formula; space group; system; theory; remark; result
Pt on S's site in free-standing monolayer 1T-SnS2; -; -; r2SCAN+rVV10; such values missed their lab check; "(2+/0) charge transition level above the VBM 0.27 eV; (2+/0) charge transition level below the CBM 1.68 eV; CTL (+2/0) w.r.t. vacuum -6.84 eV"
a-InGaO (In:Ga = 2:1); -; "O atom (bonded to 3 In; 3.80 Å from the defect) at an O vacancy holding two H (charge 0; as two H on metals; the missing O was bonded to 2 In and 1 Ga; nearest metals Ga at 1.9 Å, In at 2.0 Å, In at 2.1 Å, In at 3.4 Å and In at 3.8 Å)"; LAK on r2SCAN geometries; "such values missed their lab check; a learned potential made the glass; the structure isn't a minimum in HSE06; includes a lasting rearrangement of the glass"; C_Q(¹⁷O) 5.07 MHz
Si in-diffusion at Al-terminated Al3Ti(110); -; 1.4 Si atoms/nm², from its most stable site on the surface to that up to 2.15 Å deep; rev-vdW-DF2; "not checked against measurements; metastable, as a structure with a displaced host atom lies lower; a lower minimum on the outer side makes the barrier from there higher; the saddle leads to a state with a displaced host atom"; "overall barrier height excluding zero-point energy 1.57 eV; barrier zero-point correction ΔZPE 0 eV; attempt frequency at 300 °C 1.7e+12 s⁻¹"
clean (110) surface of GaAs; -; "C atom (bonded to 3 H and N; C-N 1.45 Å; one of 6 alike) of intact adsorbed Sn(NMe2)4, coverage 0.74 per nm²"; PBEsol ΔSCF on r2SCAN+rVV10 geometries; "its lab check passed, but had no case like this; partly dissociated, with a bond stretched by over 18%"; BE(C 1s) relative to E_vac of the surface prior to adsorption (single-line experimental calibration) 290.76 eV
thermal TiI4–SiH4–H2 ABC ALD cycle for TiSi2 on the Si/Ti-terminated (131) face of C54-TiSi2 (a < b < c); -; doses: 10 Pa for 2 s then 100 Pa for 10 s then 100 Pa for 10 s, with 5 s purges; a mean-field microkinetic model on optB88-vdW//rev-vdW-DF2 (worse than guessing on published processes); "this model missed its lab check; some by-products' volatility is assumed; saturation is unsure, as dense layers rebuild the surface; self-limited growth"; "net growth per cycle (GPC) of Si at 300 °C 0.46 atoms/nm²; net growth per cycle (GPC) of Ti at 300 °C 0.23 atoms/nm²; net growth per cycle (GPC) of Si at 400 °C 4.5 atoms/nm²; net growth per cycle (GPC) of Ti at 400 °C 2.2 atoms/nm²"
rhombohedral lanthanum aluminum oxide; -; F–vacancy complex (F_O–V_La), in its lowest form at each charge; r²SCAN; "rough, as the host's stress is far from linear; not checked against measurements"; "V_rel (q = -2, E_F = VBM) -0.8 Å³; trace of the relaxation volume tensor for q = -2, E_F at the CBM 1.1 Å³; strain derivative of the defect formation energy, dE_f/dε, for biaxial tension in the (001) plane, q = -2, E_F at the VBM 83 meV/%; strain sensitivity of the defect formation energy under [100] uniaxial tensile stress, signed minimum over orientations (q = -2, Fermi level at VBM) -42 meV/%; strain coefficient of the formation energy (tension positive) for uniaxial loading along [100] with free lateral relaxation, most positive over orientations, charge -2, Fermi level at E_V 49 meV/%"
antipolar orthorhombic HfO2 (Pbca) with 3.12% of the cations replaced by Al and 1.56% of the anions by H; -; stress-free, one quasi-random Hf31AlO63H cell; r2SCAN+rVV10; -; crystal volume per cation-sublattice site 32.60 Å³
a-InGaO (In:Ga = 3:1); -; "O atom (of a hydroxyl; neighbours In at 2.25 Å (which has 5 O), In at 2.28 Å (6 O), In at 2.36 Å (7 O); H at 1.013 Å; 1.01 Å from the defect) at interstitial H (charge -1; as a hydroxyl; nearest metals In at 2.5 Å, In at 2.5 Å, In at 2.6 Å, In at 2.8 Å and In at 3.2 Å)"; r2SCAN ΔSCF; "a learned potential made the glass; metals trap two of the electrons, and in HSE06 such forms are almost never as stable as charge +1; includes a lasting rearrangement of the glass; without the cell's charged background, about 0.2 eV higher per unit of positive charge"; E_B(O 1s) − ⟨E_B(O 1s, defect-free film)⟩ 0.50 eV
adsorbate-free Pt(111); -; band of the Mo-O stretch of O bonded to Mo (one mode per cell) at the reacting site after the step MoO2Cl2 → MoO2Cl* + Cl*, 1.1 nm² cell; r2SCAN+rVV10; "such values missed their lab check in r2SCAN+rVV10; the product may have lower forms"; harmonic vibrational wavenumber ν̃ 996 cm⁻¹
SiH3Cl* → SiH2Cl* + H* over Ni/Si-terminated NiSi(111) carrying 1.9 dmap/nm²; -; 1.54 nm² cell, dmap: 1-dimethylamino-2-propoxide; harmonic transition-state theory on optB88-vdW//rev-vdW-DF2; "the same calculation in rev-vdW-DF2 missed its lab check on clean surfaces' barriers; the layer has a lower arrangement that the search missed"; "base-10 logarithm of the forward reaction rate constant in s⁻¹ at 200 °C 11.4; base-10 logarithm of the forward reaction rate constant in s⁻¹ at 300 °C 11.6; base-10 logarithm of the forward reaction rate constant in s⁻¹ at 400 °C 11.7; log10 of the reactive uptake coefficient at 300 °C, excluding site blocking by the layer 0.0"
diamond cubic Si; Fd-3m; Bi on Si's site next to C on Si's site, charge 0, spin 1/2, about C3v symmetry, nucleus: Si with 4 Si at 2.35 to 2.36 Å, 8.14 Å from the atom with the most spin, mean of 3 alike; HSE; the isotropic part lacks core polarization; "²⁹Si a_iso -18.8 MHz; ²⁹Si dipolar hyperfine coupling T (A∥ = a_iso + 2T) -1.24 MHz"
wurtzite AlN; P63mc; B on Al's site next to C on N's site, charge +2, spin 1/2, about Cs symmetry, nucleus: Al with 3 N at 1.85 to 1.89 Å and 1 C at 2.33 Å, 2.33 Å from the atom with the most spin, mean of 2 alike; HSE; -; "²⁷Al quadrupolar coupling constant 15.8 MHz; EFG asymmetry parameter η 0.29; ∫(ρ↑ − ρ↓) dV over the atom's Voronoi cell 0.045 electrons; integrated s spin density inside the atomic PAW sphere 0.002 electrons; integrated p spin density inside the atomic PAW sphere 0.014 electrons; atomic d spin population ρ_d (PAW sphere) 0.006 electrons"